formula  case  method  remark  density of states within about 0.2 eV of the Fermi level [states/eV per atom]
TaNbCSe2  sheet  rev-vdW-DF2  doubtful  0.230